Calculated properties

TiN(111) + 1 ML O (next-layer N sites) + 1/3 ML H (on O), acetic acid adsorbed, 0.93 nm² cell, gas at 10 Pa
functional: transition-state theory on r2SCAN+rVV10
remark: not checked against measurements
log10 θ$_{eq}$ of the intact molecule at 250 °C, neglecting reactions: -4.1

β-Si3N4(0001) with 6.0 OH and 6.0 NH per nm², MoCl5 adsorbed on a full inhibitor layer of (dimethylamino)trimethylsilane (bound by SiMe3(NMe2) + H* → SiC3H9* + C2H7N; 2.0 per nm²), 1.50 nm² cell, gas at 10 Pa
functional: transition-state theory on rev-vdW-DF2//r2SCAN+rVV10
remark: not checked against measurements; the slab has a lower form; with estimated vibrations
log10 θ$_{eq}$ of the intact molecule at 400 °C, neglecting reactions: -10.8